Calculated properties

IrSc3O (Cmcm), S-on-O substitution, site fraction 1/6
functional: r²SCAN
substitution energy: 3.14 eV